{"formula": "diamond-cubic Ge", "sg": "Fd-3m, no. 227", "case": "O_i–B_Ge complex, at the measured lattice, charge -1, atom: Ge with 1 O at 1.79 Å and 3 Ge at 2.43 Å, 1.8 Å from the defect", "xc": "r²SCAN ΔSCF", "remark": "such values missed their lab check; one k-point can split like atoms by about 0.3 eV", "initial-state Ge 2p binding-energy shift with respect to the pristine crystal [eV]": -0.07, "final-state contribution to the Ge 2p core-level shift relative to the perfect crystal [eV]": 0.25}